BeSiAsP in Cc was studied in r²SCAN, where its r2SCAN Boltzmann-transport lattice thermal conductivity κl along the best-conducting direction at 300 K equals 80.23 W/(m K).
LiBa2AlGe2 in Ibam (temperature: 300, mass of: Ba, mass: 39.1) was studied in Boltzmann equation in r²SCAN+rVV10, with Ba's mass set to 39.1 (remark: without scattering by electrons; metallic, and in good metals electrons carry most of the heat; the lattice part leaves out scattering by electrons, so may be too high), where its r2SCAN Boltzmann-transport lattice thermal conductivity κ_lat at 300 K, averaged over x, y and z, with the mass of one element artificially changed equals 3.42 W/(m K), its largest eigenvalue of κ_lat (r2SCAN, phonon BTE, T = 300 K, one element's mass altered) equals 4.58 W/(m K), its minimum over directions of the lattice thermal conductivity κl at 300 K from r2SCAN Boltzmann transport with mass substitution on one element equals 2.01 W/(m K), its κ_lat anisotropy ratio (max/min) at 300 K from the r2SCAN phonon BTE with mass substitution on a single element equals 2.28, its r2SCAN BTE isotope-pure κph at T = 300 K, averaged over directions, with one element assigned a different mass equals 3.51 W/(m K) and its lattice thermal conductivity along the a axis at 300 K from the Boltzmann transport equation in r2SCAN with the atomic mass of one element changed equals 3.67 W/(m K).